First-principles data

* MnCu3Fe6Al6 (C2), +0.5% biaxial strain in the (010) plane: PBEsol longest Cu–X distance (X = first-shell neighbor) 3.020 Å, out-of-plane strain ε<sub>⊥</sub> for the (010) orientation -0.189 %
* Sc<sub>2</sub>InGaO<sub>6</sub> (R3, No. 146), R3-ordered, unlike-pair fraction 33%: TPSS (remark: doubtful: it includes the strain energy of another functional's geometry) ΔE relative to the R-3 ordered structure (67% unlike pairs) -5.618 meV atom⁻¹
* rhombohedral RhNaF₆ (No. 148), +0.5% biaxial strain in the (0001) plane: r2SCAN net magnetization 0.2 μ_B/atom
* Cs<sub>2</sub>CuAuCl<sub>2</sub>Br<sub>4</sub> (I4/mmm, No. 139): PBEsol electron effective mass m* 0.28 m_e
* Lu<sub>3</sub>NbO<sub>7</sub> (Pnma, No. 62): HSEsol B<sub>0</sub> 155 GPa
* Ti<sub>2</sub>Mn<sub>3</sub>Au (P6<sub>3</sub>/mmc, No. 194): r2SCAN elastic stiffness constant C<sub>33</sub> 283.1 GPa, elastic stiffness constant C<sub>44</sub> 63.68 GPa, ν<sub>H</sub> 0.349, longitudinal sound speed in the polycrystalline material 5.705 km s⁻¹, aggregate shear-wave velocity V<sub>S</sub> 2.748 km s⁻¹, Debye temperature (elastic) 385.3 K
* V<sub>4</sub>Pd<sub>4</sub>AgAu<sub>3</sub> (C2, No. 5), -0.5% isotropic strain within the (001) plane: MACE-MPA-0 (machine-learned potential) mean atomic volume 15 Å³/atom
* copper(II) bromide (CuBr<sub>2</sub>) (Pa-3, No. 205): PBEsol N(E) within ~0.4 eV of E<sub>F</sub> 0.984 states/eV per atom, spin polarisation of the electronic states near the Fermi level -6.25 %
* In<sub>2</sub>B<sub>4</sub>AsPSb<sub>4</sub> (Cm, No. 8): PET-OMAD-S (machine-learned potential) mean atomic volume 20 Å³/atom
* NbAu2 (P6/mmm), -1.5% biaxial strain in the (11-20) plane: rev-vdW-DF2 N(E) within ~0.2 eV of E<sub>F</sub> 0.331 states/eV per atom, strain energy 9.174 meV atom⁻¹, average in-plane stress (σ<sub>xx</sub> + σ<sub>yy</sub>)/2 (tensile > 0) -5.834 GPa
* pentaniobium trisilicide (Nb<sub>5</sub>Si<sub>3</sub>) (P6<sub>3</sub>/mcm, No. 193): PBEsol reflectance (589 nm) 58.28 %, index of refraction n for 589 nm light 3.698, extinction coefficient at 589 nm 3.658, index of refraction n for 193 nm light 2.036, extinction coefficient at 193 nm 2.302
* Fe3CoPt2 (C2/m): EAM (force field) B<sub>0</sub> 184 GPa